Simulation summary

Crystal, System, Functional, Remark, Shortest O-Ni bond length between adsorbate and surface [Å]
O2 adsorbate on the clean (100) surface of nickel, associative (non-dissociative) adsorption at 1.04 nm⁻², vdW-DF2, "at best metastable, as a reacted form is lower in r2SCAN+rVV10", 2.12